Computed values

| Compound | Symmetry | Method | Remark | Result |
|---|---|---|---|---|
| NaRbSO4 | #11 | r²SCAN shifted to the HSE06 gap | - | n_∞ 1.54; electronic part of the relative permittivity (ε_el) 2.36; n(589 nm) 1.55; birefringence Δn at long wavelengths 0.006; birefringence Δn at 589 nm 0.006; Abbe no. 84 |
| V5Cr2Li5O12 | #1 | r²SCAN+U | - | heat of formation -2.4 eV atom⁻¹ |
| GaIn6Ag10 | #162 | r2SCAN | - | average Ag Bader charge -0.19 e; average In Bader charge 0.34 e; average Ga Bader charge -0.12 e |
| TbKS2 | #166 | r²SCAN+rVV10 | 4f levels left out | band gap pressure coefficient -45.1 meV/GPa; calculated volume deformation potential of the band gap a_V 2.22 eV; calculated volume deformation potential of the minimum direct band gap 2.27 eV; bulk modulus under hydrostatic loading 49.3 GPa |
| Rh5Fe4Cr | #123 | r2SCAN | - | heat of formation -0.2 eV atom⁻¹ |
| CaCrRuP2 | I-4m2 | r2SCAN | - | occupation n_3d per Cr atom 5.3; band center ε_3d − E_F of occupied Cr states -2.41 eV; occupation n_4d per Ru atom 7.5; band center ε_4d − E_F of occupied Ru states -3.03 eV; occupation n_3p per P atom 3.8; band center ε_3p − E_F of occupied P states -4.77 eV |
| C21H16O2S | P1 | HSE06 | - | calculated VBM–CBM gap 4.0 eV |
| Ti2KBr8 | #2 | r²SCAN+U+rVV10 | - | [110] hole mass 5.6 mₑ |
| C10H16BrCuN4Se2 | #15 | r²SCAN+rVV10 | - | density-of-states mass of conduction electrons 7.4 mₑ; effective density of states at the conduction band edge at room temperature 5e+20 cm^-3; gap to the next-higher conduction band 0.00 eV; m_h* 6.3 mₑ; hole DOS effective mass 12 mₑ; effective density of states for holes at room temperature 1.1e+21 cm^-3 |
| ScCrIr4Ga2 | P4/mmm | r2SCAN | - | resistivity–mean free path product along the worst axis 59.6 ×10⁻¹⁶ Ω m² |
| AgSr2O2F | #166 | r2SCAN | - | stiffness matrix element C11 90.6 GPa; stiffness matrix element C12 59.3 GPa; stiffness matrix element C13 44.6 GPa; stiffness matrix element C33 71.6 GPa; stiffness matrix element C44 14.0 GPa; stiffness matrix element C14 -0.9 GPa |
| cesium selenocyanate | #62 | r²SCAN+rVV10 | - | energy separation ΔE to the next valence band 0.00 eV |